Calculated properties

formula & symmetry & method & electronic density of states near the Fermi level (within about 0.2 eV) [states/eV per atom] \\
\hline
Ca2MgPdHg & Imm2 & DFT-PBEsol & 0.568 \\
Cu$_{2}$CdSnO$_{4}$ & I4mm, No. 107 & r²SCAN+D3(BJ) & 0.378 \\